Simulation summary

Calculations on hexagonal HgGa<sub>5</sub> (space group No. 187) with PET-OMAD-S (machine-learned potential) yield a formation energy from the elements of 0.06 eV atom⁻¹.
With GGA-PBE, we obtain for tetragonal Ca<sub>2</sub>HfZrO<sub>6</sub> (space group No. 87) (remark: doubtful: it includes the strain energy of another functional's geometry) a formation energy from the elements of -3.28 eV atom⁻¹.
With LDA, we obtain for InScNAs (space group P3m1) a formation energy from the elements of -0.74 eV atom⁻¹.
Calculations on hexagonal iron diselenide (space group No. 194) with revTPSS (remark: doubtful: it includes the strain energy of another functional's geometry) yield a formation energy from the elements of -0.21 eV atom⁻¹. When FeSe2 (phase not stated) is measured, the formation enthalpy is -108.7 kJ/mol (298.15 K, derived from measured decomposition enthalpy at 857 K, decomposition calorimetry).
Calculations on hexagonal Pt<sub>6</sub>Ge<sub>2</sub>Si (space group No. 174) with GGA-PBEsol yield a formation energy from the elements of -0.47 eV atom⁻¹.
With PET-OMAD-S (machine-learned potential), we obtain for orthorhombic WMo<sub>3</sub>S<sub>8</sub> (space group No. 44) (remark: doubtful: it includes the strain energy of another functional's geometry) a formation energy from the elements of -0.96 eV atom⁻¹.
With GGA-PBEsol, we obtain for monoclinic Cd<sub>6</sub>Se<sub>3</sub>TeS<sub>2</sub> (space group No. 3) a formation energy from the elements of -0.46 eV atom⁻¹.
With r²SCAN, we obtain for tetragonal Na₂PdI₆ (space group No. 139) a formation energy from the elements of -0.79 eV atom⁻¹.
With PBE+U, we obtain for Ba2LuNi3O7 (space group Pmmm) a formation energy from the elements of -2.23 eV atom⁻¹.
With LDA, we obtain for monoclinic Pt<sub>4</sub>S<sub>3</sub>Se<sub>3</sub>Te<sub>2</sub> (space group No. 6) (remark: doubtful: it includes the strain energy of another functional's geometry) a formation energy from the elements of -0.43 eV atom⁻¹.
Calculations on orthorhombic IrCu<sub>2</sub>Al<sub>3</sub> (space group No. 42) with SevenNet-l3i5 (machine-learned potential) (remark: doubtful: it relaxed to a cell whose proportions differ from the given one's by over 8%) yield a formation energy from the elements of -0.34 eV atom⁻¹.
With r²SCAN, we obtain for trigonal ReMoS<sub>3</sub>Se (space group No. 156) (remark: doubtful: it includes the strain energy of another functional's geometry) a formation energy from the elements of -0.58 eV atom⁻¹.
Calculations on TiMoS4 (space group Pm) with PBE+D3(BJ) yield a formation energy from the elements of -1.09 eV atom⁻¹.
Calculations on Tb6Y4CoAl3 (space group P63/mmc) with GGA-PBE yield a formation energy from the elements of -0.25 eV atom⁻¹.
With r²SCAN, we obtain for orthorhombic MgSiN2 (space group Pna21) (remark: doubtful: it includes the strain energy of another functional's geometry) a formation energy from the elements of -1.37 eV atom⁻¹.
With PET-OMat-S (machine-learned potential), we obtain for rhombohedral Pb<sub>5</sub>S<sub>2</sub>Se<sub>3</sub> (space group No. 166) a formation energy from the elements of -0.56 eV atom⁻¹.
Calculations on Pd3Cu3Sn2 (space group R-3m) with SevenNet-l3i5 (machine-learned potential) yield a formation energy from the elements of -0.24 eV atom⁻¹.
Calculations on orthorhombic BST50 (space group No. 38) with GGA-PBE yield a formation energy from the elements of -3.13 eV atom⁻¹.
Calculations on orthorhombic Rb<sub>2</sub>VF<sub>7</sub> (space group No. 59) with PBE+U yield a formation energy from the elements of -2.97 eV atom⁻¹.
Calculations on rhombohedral SnCdTe<sub>2</sub> (space group No. 166) with MACE-MPA-0 (machine-learned potential) yield a formation energy from the elements of -0.33 eV atom⁻¹.
Calculations on La3FeO6 (space group P3m1) with GGA-PBE yield a formation energy from the elements of -2.73 eV atom⁻¹.
With r²SCAN, we obtain for rhombohedral lanthanum gallate (initially R-3c) (remark: doubtful: it includes the strain energy of another functional's geometry) a formation energy from the elements of -3.01 eV atom⁻¹.
Calculations on MgGeN2 (space group P3m1) with LDA yield a formation energy from the elements of -0.66 eV atom⁻¹.
Calculations on monoclinic Cs<sub>2</sub>BiSbTe<sub>4</sub> (space group No. 12) with LDA (remark: doubtful: it includes the strain energy of another functional's geometry) yield a formation energy from the elements of -0.58 eV atom⁻¹.
With PET-MAD-S 1.6+D3(BJ) (machine-learned potential), we obtain for BAl2NP2 (space group P3m1) a formation energy from the elements of -0.60 eV atom⁻¹.
Calculations on hexagonal YP<sub>2</sub> (space group No. 191) with LDA yield a formation energy from the elements of -0.85 eV atom⁻¹.
With SevenNet-l3i5 (machine-learned potential), we obtain for Ba3HfSn2O9 (space group P4/mmm) a formation energy from the elements of -2.59 eV atom⁻¹.
With optB88-vdW, we obtain for rhombohedral Pt<sub>2</sub>Cu<sub>3</sub> (space group No. 166) (remark: doubtful: it includes the strain energy of another functional's geometry) a formation energy from the elements of -0.05 eV atom⁻¹.
Calculations on rhombohedral HgSbO<sub>2</sub> (space group No. 166) with GGA-PBEsol (remark: doubtful: it relaxed to a cell whose proportions differ from the given one's by over 8%) yield a formation energy from the elements of -0.55 eV atom⁻¹.
Calculations on trigonal In<sub>2</sub>Ga<sub>3</sub>AlAs<sub>6</sub> (space group No. 156) with GGA-PBE yield a formation energy from the elements of -0.30 eV atom⁻¹.
Calculations on monoclinic TiHfCN (space group No. 8) with r²SCAN yield a formation energy from the elements of -1.56 eV atom⁻¹.
With r2SCAN+rVV10, we obtain for monoclinic Hg<sub>5</sub>S<sub>3</sub>Se<sub>2</sub> (space group No. 8) (remark: doubtful: it includes the strain energy of another functional's geometry) a formation energy from the elements of -0.24 eV atom⁻¹.